DFT results

Compound & Space group & Case & Theory & Remark & Result \\
\hline
Cu (copper) & Fm-3m & (111) cleavage with Mo replacing Cu atoms at the fracture plane, 4.52 Mo atoms/nm² (1 per 4 primitive surface cells), charge-neutral supercell, cleaved between atomic layers 2.06 Å apart & r2SCAN meta-GGA & not checked against measurements & change in the rigid work of separation per Mo atom (from the pure crystal's) 0.08 eV; peak traction (in rigid separation) 22.8 GPa; relative change in the peak traction (from the pure crystal's) 2.4 % \\
Al (aluminum) & Fm-3m & (111) cleavage with Mo replacing Al atoms at the fracture plane, 3.63 Mo atoms/nm² (1 per 4 primitive surface cells), charge-neutral supercell, cleaved between atomic layers 2.30 Å apart & PBEsol on rescaled r2SCAN geometries & not checked against measurements & change in the rigid work of separation per Mo atom (from the pure crystal's) 0.81 eV; peak traction (in rigid separation, estimated at r2SCAN's peak opening) 15.6 GPa; relative change in the peak traction (from the pure crystal's, estimated at r2SCAN's peak opening) 28.3 % \\